{"compound": "trigonal HfTaSnSe6", "space_group": "P3m1", "method": "r²SCAN", "remark": "doubtful: it includes the strain energy of another functional's geometry", "formation energy per atom [eV/atom]": -0.93}
{"compound": "CdAl3N", "space_group": "Pm-3m", "method": "TM", "formation energy per atom [eV/atom]": 0.12}
{"compound": "tetragonal Ti8Fe3Ni", "space_group": "P422", "method": "mBEEF", "formation energy per atom [eV/atom]": -0.17}
{"compound": "triclinic GaBr2I", "space_group": "P-1", "method": "BEEF-vdW", "formation energy per atom [eV/atom]": -0.94}